TASK on r²SCAN geometries predicts that R3m-phase InGaZnO4 doped on the Zn site at Sb/(Sb + Zn) = 11.1 at.% (1.4×10²¹ Sb atoms/cm³) (crystalline, Ga and Zn in distinct layers, ordered neutral dopants, lattice constants fixed at pristine r2SCAN values, SOC neglected) (remark: the same calculation in HSE06 missed its lab check) has a calculated doped-minus-undoped band gap difference using the host-like band edges of 0.514 eV.